Q: What does r²SCAN+rVV10 shifted to the HSE06 gap give for Rb2CrTiS4 (Fddd)?
A: The real part of the refractive index for E ∥ a at 589 nm is 2.44, the refractive index for 589 nm light polarised parallel to the b-axis is 1.97 and the refractive index at 589 nm for light polarized along c is 2.23.

Q: What does r2SCAN give for BiCaPd6 (P4/mmm)?
A: The 11 component of the elastic stiffness tensor in Voigt notation is 167 GPa, the 12 component of the elastic stiffness tensor in Voigt notation is 102 GPa, the 13 component of the elastic stiffness tensor in Voigt notation is 108 GPa, the 33 component of the elastic stiffness tensor in Voigt notation is 162 GPa, the 44 component of the elastic stiffness tensor in Voigt notation is 60.6 GPa and the 66 component of the elastic stiffness tensor in Voigt notation is 49.7 GPa.

Q: What does r²SCAN+rVV10 give for ordered GeSe0.25S0.75 (Pm)?
A: The ΔE(VB1–VB2) is 0.14 eV.

Q: What does r2SCAN give for Mn3Ni (I4/mmm)?
A: The μ_0M is 1.03 T and the electron spin polarisation at ε_F is 3 %.

Q: What does r2SCAN give for Ba2BiIn3Pd4 (P-4m2)?
A: The volume is 25.2 Å³/atom.

Task: estimate the r2SCAN result for AgIr2Y3 (P4/mmm).
Answer: mean atoms-in-molecules (AIM) basin volume for Y 14.8 Å^3, mean atoms-in-molecules (AIM) basin volume for Ir 27.7 Å^3 and mean atoms-in-molecules (AIM) basin volume for Ag 27.8 Å^3

Q: What does r²SCAN+rVV10 give for Au4Bi5Mg (C2/m)?
A: The avg. Bader charge (Mg) is 1.62 e, the avg. Bader charge (Au) is -0.87 e and the avg. Bader charge (Bi) is 0.37 e.

Q: What does r2SCAN give for BaMg4Zn9 (I4/mcm)?
A: The calculated bandgap energy is 0.00 eV.

Task: estimate the r2SCAN result for B18Ba2La (P4/mmm).
Answer: absorption cross section per unit volume of a small sphere in water from 400 to 700 nm 6.2 μm²/μm³ and absorption cross section per unit volume of a small sphere in water from 700 to 1350 nm 14 μm²/μm³

Q: What does HSE06 give for SSe3Sn3 (P21/m)?
A: The calculated min. direct gap is 0.30 eV, the calculated band gap in the presence of spin-orbit coupling is 0.11 eV and the calculated direct gap E_g,dir with spin-orbit coupling included is 0.29 eV.

Q: What does r2SCAN give for FeHf2Ta (P4/mmm)?
A: The μ_0M is 0.083 T and the electron spin polarisation at ε_F is 5 %.

Q: What does r²SCAN+U give for CsCrPuCl6 (C2)?
A: The Cr NQCC (absolute value) is 23.0 MHz and the Cr NQR frequency ν_NQR (highest line) is 11.5 MHz.